Calculated properties

Q: What does DD-PBE0 give for oxygen interstitial in a-InGaZnO4 (site with a peroxide configuration at q = 0, O–Zn bonds of 1.95 and 2.06 Å on one O, O–Ga of 1.90 Å and O–In of 2.32 Å on the other) (remark: a learned potential made the glass; not checked against measurements, and a related check on crystals missed; a single hole may be bound too weakly; one site in one model)?
A: The trap depth E_c − E_t (0/-1) is 0.30 eV, the trap depth E_c − E_t (-1/-2) is 1.96 eV, the trap level E_t − E_v (0/-1) is 3.13 eV and the trap level E_t − E_v (-1/-2) is 1.47 eV.